DFT results

[HISS] an N dangling bond (backed by two Si) with Se in place of the N near the interface of nitrided SiO2 on Si0.75Ge0.25(110) strained to Si, 0.2 Å into the Si0.75Ge0.25 from interface 2 (remark: one site in one model; shallow levels aren't counted): stable charge state across the Si0.75Ge0.25 band gap = 0.00 e